According to r²SCAN, B substituting for C in TiTaCN (space group R3m) (1 in 7) has an a of 3.092 Å, a lattice parameter c of 15.23 Å, an average nearest-neighbor distance at the 6-coordinate dopant site of 2.180 Å and a per-atom volume change ΔV/V0 of 0.616 %. At the GGA-PBEsol level, a neutral Ag vacancy (site 4 of 4) in Ag7Al (space group P-1) (24-atom cell) shows a D(E) averaged from about 0.4 eV below to about 0.4 eV above EF of 0.284 states/eV per atom. According to PET-OMat-S (machine-learned potential), the (110) surface of Ni3InAl2 (space group P4/mmm) (8.3 Å film) has an E_surf of 1.3 J m⁻². At the optPBE-vdW level, Al6RhBa (space group P4/mmm, #123) shows a D(E) averaged from about 0.4 eV below to about 0.4 eV above EF of 0.396 states/eV per atom. At the PET-OMAD-S (machine-learned potential) level, the (10-10) surface of MgCdZnS3 (space group P63mc) (6.9 Å film) shows an E_surf of 0.7 J m⁻². At the HSEsol level, the (100) surface of Pd5Sn (space group C2/m) (16.5 Å film) (remark: doubtful: it includes the strain energy of another functional's geometry) shows an E_surf of 1.7 J m⁻². According to SCAN, ReTl2Br6 (space group C2/m, #12) (remark: not the ground state; doubtful) has a mh* (harmonic average over directions) of 1.519 m_0. At the HSE12s level, the Al5Ni2Rh2Ir(11-20) surface (space group R3m, #160) (4.2 Å slab) (remark: doubtful: it includes the strain energy of another functional's geometry) shows an E_surf of 2.0 J m⁻².